First-principles data

At the DD-r2SCAN level, S substituting for O next to S substituting for O in α-quartz SiO2 [P3221, No. 154] (in its lowest form at each charge) (remark: depends on the cell's size; not checked against measurements) shows a lowest principal value of the elastic dipole (positive if it expands the crystal) (charge +2, Fermi level at the valence band top) of -4.7 eV, a middle principal value of the elastic dipole (positive if it expands the crystal) (charge +2, Fermi level at the valence band top) of 2.1 eV and a highest principal value of the elastic dipole (positive if it expands the crystal) (charge +2, Fermi level at the valence band top) of 12.8 eV.

At the r2SCAN level, Ta substituting for Hf next to Y substituting for Hf in m-HfO2 (in its lowest form at each charge) (remark: the supercell may bias an open shell's anisotropy; not checked against measurements) shows a lowest principal value of the elastic dipole (positive if it expands the crystal) (charge -1, Fermi level at the valence band top) of 4.8 eV, a middle principal value of the elastic dipole (positive if it expands the crystal) (charge -1, Fermi level at the valence band top) of 6.1 eV and a highest principal value of the elastic dipole (positive if it expands the crystal) (charge -1, Fermi level at the valence band top) of 10.3 eV.

At the HSE06 level, Hf substituting for Al next to a native O interstitial in sapphire (Al2O3) (in its lowest form at each charge) (remark: not checked against measurements) shows a lowest principal value of the elastic dipole (positive if it expands the crystal) (charge +1, Fermi level at the valence band top) of 18.6 eV, a middle principal value of the elastic dipole (positive if it expands the crystal) (charge +1, Fermi level at the valence band top) of 28.5 eV and a highest principal value of the elastic dipole (positive if it expands the crystal) (charge +1, Fermi level at the valence band top) of 45.9 eV.

At the HSE06 level, As substituting for Si next to Si on the C site in 4H-SiC [P63mc, No. 186] (in its lowest form at each charge) (remark: not checked against measurements) shows a lowest principal value of the elastic dipole (positive if it expands the crystal) (charge -1, Fermi level at the valence band top) of 17.7 eV, a middle principal value of the elastic dipole (positive if it expands the crystal) (charge -1, Fermi level at the valence band top) of 31.4 eV and a highest principal value of the elastic dipole (positive if it expands the crystal) (charge -1, Fermi level at the valence band top) of 39.1 eV.